Calculated properties

At the r²SCAN level, CeNiPdP2 (P4/nmm) shows a volume of 16 Å3/atom.

At the r²SCAN level, LaMoN3 (C2/c) shows a volume of 16 Å3/atom.